Computed values

Q: What does DFT-LDA give for the (010) surface of BaAu2GeTe4 (I222) (15.9 Å film)?
A: The E_vac − E_VBM is 5.48 eV.

Q: What does DFT (PBEsol) give for a (010) slab of orthorhombic lithium zirconium oxide (Li2ZrO3) (Cmmm) (14.2 Å thick layer)?
A: The E_vac − E_VBM is 5.95 eV.

Task: estimate the DFT (PBEsol) result for a (110)-oriented zinc-blende ZnPo surface (11.1 Å thick layer).
Answer: E_vac − E_VBM 4.68 eV

Task: estimate the r2SCAN meta-GGA result for a sheet of Hf2PtSe4Te2 (remark: doubtful).
Answer: E_vac − E_VBM 5.02 eV

Task: estimate the r²SCAN+rVV10 result for a (11-20) slab of rhombohedral zinc lead fluoride (ZnPbF6) (R-3) (13.1 Å thick layer).
Answer: E_vac − E_VBM 9.55 eV

Task: estimate the SCAN+rVV10 result for a (100) slab of orthorhombic sodium gold oxide (NaAuO2) (Cmcm) (9.0 Å thick layer).
Answer: E_vac − E_VBM 4.87 eV

Task: estimate the DFT-LDA result for the (100) surface of CdHg4SeTe4 (Imm2) (9.1 Å film).
Answer: E_vac − E_VBM 5.20 eV

Task: estimate the HISS result for the (001) surface of UPb2TeO8 (P21/c) (4.0 Å film).
Answer: E_vac − E_VBM 7.17 eV

Task: estimate the DFT-LDA result for a (001) slab of tetragonal zinc selenide (ZnSe) (P42/mnm) (12.0 Å thick layer).
Answer: E_vac − E_VBM 5.87 eV
Experiment gives ZnSe (F-43m) an ionisation energy of 6.82 eV (vacuum-cleaved surface).

Task: estimate the r2SCAN meta-GGA result for a (010)-oriented orthorhombic Bi2S2Se surface (Immm) (13.8 Å thick layer).
Answer: E_vac − E_VBM 5.45 eV

Task: estimate the r2SCAN meta-GGA result for a (001) slab of monoclinic barium arsenide (BaAs3) (P21/c) (8.5 Å thick layer).
Answer: E_vac − E_VBM 3.82 eV

Task: estimate the DFT (PBEsol) result for substitutional germanium on the arsenic site (Ge_As) (site 2 of 2) in a sheet of As2O3 (on 1 of 8 sublattice sites) (remark: doubtful).
Answer: E_vac − E_VBM 5.73 eV